| Compound | Space group | Functional | Result |
|---|---|---|---|
| InAlN2 | P3m1 | DFT (PBE) | density 5.318 g/cm³; mean distance to the nearest neighbour 1.967 Å; lattice constant a 3.336 Å; lattice constant c 5.500 Å; mean distance from the N site to its 4 nearest neighbours 2.054 Å |
| GaTlSeTe | R3m | PBE+D3(BJ) | density 6.661 g/cm³; mean distance to the nearest neighbour 2.682 Å; lattice constant a 4.118 Å; lattice constant c 24.48 Å; mean distance from the Tl site to its 4 nearest neighbours 2.723 Å |